Relaxed structures from a DFT study of N on O's site near the interface of amorphous HfO2 on amorphous InGaZn4O7

They can include metastable forms and reference structures, such as a clean host or a free molecule. Learned potentials proposed many of the starting structures, and made any amorphous part.

A periodic cell (Ga22Hf80In22NO313Zn88, charge +3), relaxed in HSE06:
526
Lattice="11 11 0 -11 11 0 0 0 26.5684" pbc="T T T"
O -6.734 8.534 0.147
O 4.412 8.59 0.172
O -0.035 7.087 0.524
In 2.226 13.611 0.494
O 2.797 17.302 0.593
O -0.016 18.078 0.563
O 2.966 6.489 0.651
O -1.269 9.485 0.775
In 1.504 2.472 0.858
O -4.314 8.941 0.906
O 6.824 8.899 0.893
O -1.278 20.447 0.889
Zn 0.082 10.909 1.018
Zn -3.709 7.071 1.076
Zn -3.615 17.988 1.145
Zn 0.134 21.779 1.058
O 1.863 10.047 1.232
Zn -5.413 12.664 1.204
O -4.881 5.498 1.276
O 1.341 4.445 1.427
Zn 2.813 8.378 1.397
Ga -0.849 14.528 1.417
O -4.833 16.449 1.376
Zn 2.716 19.28 1.39
In -3.023 10.444 1.482
O -6.027 10.865 1.501
Zn 6.179 12.556 1.479
O 1.03 15.159 1.462
O -9.247 9.884 1.607
O 5.175 10.88 1.566
In 8.031 10.377 1.656
Zn 4.403 17.092 1.891
Zn 4.444 6.069 1.963
O -2.26 12.328 1.951
N -0.909 12.525 1.961
O -0.064 1.561 2.05
Zn -0.84 7.885 2.115
Zn 3.336 11.008 2.135
Zn -0.773 18.893 2.198
Zn -7.803 10.964 2.27
O 5.489 14.1 2.304
O 2.699 12.871 2.376
Zn 5.547 9.048 2.49
Zn -5.544 9.153 2.512
O 7.956 12.263 2.452
O -8.303 12.853 2.465
Zn -4.062 4.327 2.632
O -5.37 13.907 2.626
O -2.004 15.273 2.57
O -2.089 4.053 2.673
O -2.58 7.186 2.728
Zn -3.968 15.188 2.661
Ga -1.615 2.316 2.822
O -6.85 7.786 2.845
O -2.533 18.264 2.79
O 4.158 7.816 2.873
Zn 1.544 16.091 3.134
Zn 1.542 5.113 3.181
O -0.544 12.498 3.381
O -3.931 10.017 3.487
O 3.513 16.349 3.502
O 3.551 5.358 3.588
O 7.01 9.854 3.586
In 3.921 14.209 3.647
O 0.201 17.444 3.645
Zn 1.067 1.841 3.749
O 0.151 6.414 3.652
Zn 1.302 12.82 3.719
In -7.14 14.177 3.69
O -0.739 9.054 3.824
O -0.71 20.13 3.942
O 3.901 10.671 4.029
In -1.934 5.652 4.098
O -6.99 10.554 4.065
In -1.935 16.718 4.12
Zn -2.823 8.592 4.27
O 1.824 3.514 4.426
Zn -5.207 11.227 4.418
Zn 5.763 11.158 4.379
O 1.891 14.502 4.437
O -0.939 1.865 4.546
O -3.922 4.859 4.545
Zn 8.259 8.696 4.505
Zn -0.822 10.884 4.46
Ga 3.602 7.004 4.625
O 2.177 8.347 4.563
O -3.841 15.818 4.576
Ga 3.613 17.99 4.603
O 2.216 19.339 4.612
Ga 0.405 7.882 4.742
Zn 10.213 10.916 4.756
Ga 0.446 18.905 4.771
O 5.128 13.094 4.962
O -9.682 11.283 5.119
O 1.251 11.298 5.104
O -5.949 13.08 5.084
Ga -8.239 10 5.222
Ga 2.713 10.011 5.193
Zn -4.593 14.365 5.519
Zn 6.489 14.351 5.533
O -2.703 7.185 5.606
O -5.914 7.388 5.638
O 5.078 7.393 5.655
O -2.712 18.163 5.679
Zn 1.086 4.68 5.87
O -0.935 4.95 5.853
Zn 1.105 15.671 5.854
O -0.895 16.015 5.867
Zn -4.454 6.138 6.038
O -1.943 10.638 6.001
Zn -4.462 17.131 6.027
Zn -1.366 3.045 6.139
O 8.906 10.365 6.09
O 2.46 17.069 6.15
O 2.433 6.108 6.204
O -4.916 10.838 6.38
O 6.015 10.858 6.364
O 0.094 7.94 6.545
Zn -1.499 14.343 6.56
O 0.13 18.921 6.58
Ga 1.227 1.352 6.66
Zn 5.377 8.972 6.746
Ga 1.183 12.334 6.663
Zn 4.696 12.357 6.719
O 7.831 13.398 6.732
Zn -5.645 8.936 6.805
Zn -6.288 12.273 6.794
O -3.173 13.462 6.77
O 0.54 3.015 6.92
O -7.673 9.47 6.925
O 3.306 9.481 6.883
Ga -3.248 11.528 6.927
Ga 7.707 11.487 6.927
O 0.437 13.991 6.884
O 5.406 15.503 6.868
O -5.599 15.551 6.88
In -1.524 6.582 7.299
Zn -0.799 9.611 7.282
In -1.518 17.627 7.347
O -8.113 12.093 7.407
O 2.878 12.133 7.355
Zn 3.761 16.329 7.448
Zn -0.752 20.58 7.374
Zn 3.731 5.321 7.48
Zn 2.016 7.686 7.538
Zn 2.042 18.694 7.539
O 0.075 0.355 7.694
O 0.173 11.281 7.755
O -3.351 5.552 7.969
O -3.304 16.495 8.007
O 6.364 8.337 8.346
O -4.703 8.338 8.406
Ga -8.306 10.46 8.507
Ga 2.693 10.473 8.467
O -5.738 13.028 8.508
O 5.26 13.049 8.473
In -4.458 14.7 8.474
In 6.588 14.702 8.457
Zn 0.675 3.919 8.714
O -0.299 5.599 8.717
O -1.612 8.445 8.669
O -3.255 11.27 8.728
O 7.694 11.258 8.737
Zn 0.707 14.907 8.737
O -0.323 16.55 8.718
O 3.495 17.888 8.748
O -1.602 19.411 8.737
O 3.512 6.902 8.829
O 1.504 9.094 8.846
O 1.428 20.139 8.82
O 2.648 4.169 8.878
O 2.645 15.161 8.884
Zn -7.669 13.369 9.217
Zn 3.368 13.372 9.207
Ga 0.252 0.951 9.44
Zn 4.651 8.362 9.459
Ga 0.307 11.93 9.476
In -4.222 6.509 9.602
O -6.799 10.246 9.645
O 4.228 10.264 9.585
Zn -5.249 11.54 9.629
Zn 5.769 11.552 9.581
In -4.221 17.478 9.595
Zn -6.411 8.311 9.66
O -0.276 2.629 9.813
In -3.285 9.363 9.796
In 7.701 9.364 9.809
O -8.946 11.802 9.823
O 2.112 11.804 9.818
O -0.27 13.607 9.791
O -5.624 15.922 10.026
O 5.384 15.948 10.039
In -0.077 8.937 10.225
In -0.085 19.981 10.287
In 3.317 5.532 10.441
O -0.834 10.894 10.398
O 10.103 10.918 10.38
Zn -2.716 12.372 10.42
Zn 8.265 12.362 10.449
O -3.617 14.14 10.414
O 7.375 14.139 10.416
In 3.329 16.559 10.415
Ga -0.71 16.939 10.449
Ga -0.689 5.927 10.459
O 6.085 7.998 10.844
O -2.536 6.121 10.858
O -4.765 8.056 10.912
O -2.548 17.137 10.879
O 0.548 7.151 11.034
O -6.911 13.11 11.039
O 0.512 18.164 11.032
O -4.057 11.013 11.077
O 6.908 11.006 11.092
O 4.096 13.138 11.052
Zn -5.414 14.359 11.376
Zn 5.584 14.392 11.391
O -2.005 8.872 11.451
In -7.673 11.021 11.547
In 3.381 11.005 11.537
O -2.058 19.896 11.487
Zn -2.553 4.289 11.644
O -7.249 7.331 11.565
Zn -2.55 15.291 11.635
O -0.554 4.58 11.726
O -0.529 15.577 11.698
Zn -0.221 2.649 11.769
Zn -0.233 13.641 11.763
O -9.435 9.894 11.944
O 1.647 9.855 11.943
O 3.715 6.939 12.048
O 2.321 4.616 12.064
O 2.442 15.728 12.137
Zn 2.035 19.03 12.097
Zn 2.048 7.989 12.156
Zn -1.539 10.625 12.226
Zn 9.446 10.64 12.263
O -1.902 12.618 12.289
O 9.096 12.617 12.306
Zn -8.24 13.699 12.418
Zn 2.767 13.719 12.387
Zn -2.702 7.409 12.507
Zn -2.685 18.407 12.546
Ga -5.814 8.024 12.567
Ga 5.182 7.957 12.553
O 4.747 9.742 12.583
O -6.256 9.824 12.62
Zn -4.583 10.821 12.929
O 1.053 12.873 12.942
O 1.022 1.876 12.989
Zn 6.397 10.794 12.957
Zn 0.56 5.461 13.096
Zn 0.581 16.479 13.068
O -5.852 15.026 13.169
O 5.165 15.019 13.22
O -4.462 7.034 13.398
O 6.552 7.053 13.419
O 3.774 11.939 13.464
O -7.308 12.002 13.455
O -2.799 4.113 13.572
Zn 3.494 5.141 13.592
O -2.816 15.119 13.553
Zn -9.955 10.891 13.715
Zn 1.066 10.865 13.666
O 1.456 18.147 13.706
O 1.383 7.139 13.766
O -4.452 12.636 13.776
O 6.56 12.622 13.82
Zn 3.493 15.988 13.816
O -1.483 6.684 13.901
O -0.797 9.988 13.876
Ga -2.723 13.29 13.855
Ga 8.282 13.282 13.871
O -1.426 17.671 13.865
O -0.797 20.986 13.911
Zn -4.478 5.113 13.965
Zn -4.512 16.109 13.974
Zn -0.266 8.134 14.331
O -3.825 9.593 14.272
O 7.183 9.614 14.324
Zn -0.235 19.128 14.309
O 2.952 14.156 14.41
O 2.955 3.24 14.452
O -6.494 8.14 14.618
Zn -6.928 10.297 14.585
Zn 4.082 10.25 14.597
O -0.067 15.277 14.61
O -0.073 4.293 14.668
O 4.515 8.217 14.746
Hf 4.821 13.22 14.712
Hf -6.189 13.254 14.669
O -8.795 9.748 14.898
O 2.186 9.722 14.891
Hf 1.124 2.698 14.985
Hf 1.114 13.686 14.977
O -1.711 12.541 15.189
O 9.295 12.55 15.218
Hf -1.729 16.259 15.323
Hf -1.731 5.282 15.365
O 3.128 5.774 15.403
Hf 2.565 7.719 15.421
Hf 8.761 10.315 15.435
Hf -2.263 10.36 15.364
Hf 2.583 18.715 15.38
Hf -4.488 7.86 15.496
Hf 6.509 7.866 15.541
O 3.044 16.747 15.541
O -3.75 5.915 15.623
O 0.956 11.846 15.561
O -10.031 11.867 15.619
O -3.736 16.912 15.607
O -6.235 11.699 16.008
O 4.771 11.684 16.037
O -5.868 14.778 16.029
O -2.559 8.372 16.132
O 5.048 14.768 16.107
O 0.643 18.921 16.105
O 0.623 7.942 16.165
O -2.822 14.773 16.242
O -2.522 19.352 16.151
O -2.837 3.8 16.265
O -0.766 9.997 16.594
O 7.558 11.444 16.625
O -3.484 11.475 16.556
O -0.72 20.986 16.691
O 1.803 3.309 16.824
Hf 1.293 10.265 16.83
O 1.794 14.298 16.799
Hf -9.67 10.254 16.868
Hf 3.389 4.596 17.037
O -5.628 6.558 17.029
O 5.395 6.577 17.034
O -5.16 9.108 16.971
O 5.862 9.1 17.04
O -8.068 8.728 17.146
O -1.197 17 17.101
O -1.211 6.046 17.169
O 2.873 8.759 17.197
Hf -2.306 13.085 17.248
Hf 8.719 13.098 17.224
Hf 3.335 15.619 17.232
Hf -4.451 4.722 17.39
Hf -4.406 15.748 17.379
Hf -0.948 8.067 17.458
Hf -0.859 18.987 17.481
Hf -5.168 11.073 17.659
Hf 5.818 11.057 17.683
O 1.943 11.67 18.042
O -0.78 3.517 18.069
O -9.104 11.682 18.116
O -0.784 14.487 18.106
O 2.941 6.186 18.225
Hf -6.515 7.926 18.172
Hf 4.441 7.924 18.198
O -0.876 12.008 18.265
O 7.201 13.835 18.333
O -0.915 1.032 18.352
O -3.74 13.915 18.392
Hf 0.881 2.303 18.516
Hf 0.882 13.248 18.486
O -6.14 15.261 18.467
O 2.967 17.232 18.451
O 0.282 9.43 18.631
O 4.861 15.27 18.58
O 0.514 20.216 18.605
O -3.348 5.833 18.806
O -3.304 16.854 18.767
O -2.259 8.653 18.979
O -6.287 9.879 18.96
O 4.681 9.875 18.971
O -3.502 11.321 19.025
O -2.173 19.659 18.968
O 7.395 11.243 19.092
O 2.3 3.766 19.223
Hf -1.475 5.092 19.199
O -5.941 12.478 19.192
O 2.286 14.773 19.18
Hf -1.44 16.088 19.203
O 5.043 12.483 19.259
O 0.171 17.678 19.298
O 0.317 6.906 19.39
Hf -1.637 10.619 19.585
Hf 9.249 10.637 19.612
O 5.636 7.4 19.817
O -5.416 7.431 19.872
Hf 1.904 5.699 19.981
Hf -6.831 14.209 20.042
Hf 1.773 16.617 20.128
Hf 4.119 14.208 20.154
Hf -3.351 18.629 20.247
Hf -3.369 7.635 20.317
Hf 1.08 8.784 20.313
Hf 7.132 12.995 20.312
O -2.389 3.63 20.37
Hf -3.776 12.98 20.359
Hf 1.046 19.775 20.421
O 0.562 2.014 20.528
O 2.834 7.601 20.46
O 0.604 12.854 20.457
O -2.352 14.621 20.508
O -8.631 10.273 20.627
O 2.371 10.329 20.632
Hf 4.333 10.944 20.577
Hf -6.668 10.973 20.55
O -0.027 4.695 20.695
O -0.096 15.592 20.784
O 2.607 18.476 20.839
O -1.989 12.133 20.89
O 8.893 12.146 20.905
O -2.027 6.384 21.032
O -2.062 17.359 20.968
O -0.196 21.316 21.044
O 3.579 5.023 21.132
O -0.147 10.3 21.069
O -5.128 14.404 21.086
O -7.732 12.654 21.156
O 5.842 14.398 21.152
O -2.713 9.521 21.334
O 8.293 9.486 21.32
O 3.339 12.632 21.285
O 3.323 15.786 21.337
O -4.872 11.499 21.434
O 6.13 11.507 21.48
Hf -1.04 2.768 21.581
Hf 4.671 7.335 21.634
Hf -0.882 13.737 21.568
Hf -6.348 7.358 21.718
Hf -9.499 11.721 21.809
O -6.295 9.432 21.859
O 4.741 9.39 21.862
Hf 1.584 11.734 21.946
O 6.699 7.866 22.145
O 0.052 8.086 22.091
O -0.088 18.884 22.074
O 1.489 6.058 22.249
O -4.318 7.937 22.199
Hf -0.553 5.953 22.358
O 1.242 16.802 22.384
Hf -0.919 16.886 22.535
O 5.583 5.823 22.726
O -5.334 5.856 22.653
Hf -4.462 9.993 22.711
Hf 6.605 9.954 22.663
O 1.255 13.892 22.663
Hf -1.191 9.842 22.829
O -3.312 13.404 22.762
O 7.77 13.559 22.792
Hf -1.121 20.709 22.862
O -0.217 1.256 22.952
O 1.689 3.362 23.024
O -9.605 9.693 23.005
O -0.263 11.936 23.032
Hf -4.554 15.002 22.958
O -0.792 4.094 23.134
Hf 2.993 4.73 23.104
Hf 6.302 14.992 23.075
O 1.852 9.873 23.164
Hf 2.473 15.33 23.203
O 3.556 7.355 23.361
O -7.412 7.553 23.415
O -0.843 14.882 23.395
O -2.867 16.394 23.415
Hf 1.553 18.61 23.435
Hf 1.576 7.856 23.504
O 4.262 14.413 23.485
O 8.287 10.751 23.639
O -6.46 14.399 23.571
O -2.127 8.099 23.728
O -2.802 10.764 23.708
O -8.732 11.969 23.735
O -2.121 19.061 23.734
O -3.15 5.156 23.925
O 2.433 12.164 23.985
Hf -3.939 7.018 24.13
Hf -3.95 18.015 24.098
O 5.793 11.402 24.192
O -5.354 11.539 24.258
Hf 0.51 2.502 24.496
O 0.054 6.717 24.454
O -4.994 8.83 24.544
O 6.05 8.805 24.506
Hf 0.186 13.304 24.496
O -0.086 17.588 24.549
Hf 7.76 12.461 24.578
O -0.162 9.624 24.694
Hf -3.406 12.455 24.657
Hf 4.338 12.735 24.656
O 2.359 16.84 24.674
Hf -7.062 12.824 24.78
O -0.364 20.65 24.798
Zn -1.792 4.247 24.9
O 2.55 5.65 24.867
Hf -9.304 10.392 24.959
O 6.308 13.967 24.97
O -3.986 14.496 24.999
Zn -2.151 15.226 24.975
O -1.589 2.293 25.158
Hf 1.934 10.476 25.158
O -5.521 6.031 25.281
O 5.589 6.09 25.313
O -1.607 12.998 25.294
O 1.56 14.641 25.273
O 1.995 19.396 25.285
O 2.179 8.436 25.351
Hf 3.836 18.125 25.424
Hf 3.929 7.164 25.458
O 2.311 2.838 25.574
Hf -1.121 8.061 25.6
O 0.015 4.151 25.697
O -7.454 10.958 25.701
Hf -1.168 19.021 25.69
O 3.792 11.025 25.779
O -2.829 7.059 25.925
O -2.844 17.956 25.911
O 0.719 0.863 26.026
Hf -5.582 10.106 26.069
Hf 5.626 10.074 26.099
O 0.943 12.081 26.156
Hf 0.957 16.557 26.22
O -6.163 13.67 26.34
O 4.126 13.822 26.341
Zn 5.558 15.311 26.316
Zn -5.218 15.373 26.298
O -0.834 15.392 26.346
Hf 1.145 5.641 26.382
O -4.008 11.522 26.476
O 7.152 11.53 26.457
